First-principles data

NpAsS (space group P4/nmm), (100)-oriented surface, film thickness 9.5 Å | SOGGA | work function: 3.75 eV
Mg3Ir2RhIn3 (space group P-62m), (10-10) surface, 19.9 Å film | DFT (LDA) | work function: 4.33 eV